First-principles data

Within r2SCAN, on the structure from r2SCAN, MgCN2 (R-3m) is found to have a high-frequency dielectric constant calculated with r2SCAN of 3.21.
MgO6Os2 (P2_1/c) was studied in r²SCAN, where its crystallographic density Dx equals 8.60 g/cc, its E_compound − E_competing phases equals 54 meV atom⁻¹, its E_coh equals 5.41 eV per atom and its density of states at the Fermi level equals 0.27 per eV per atom.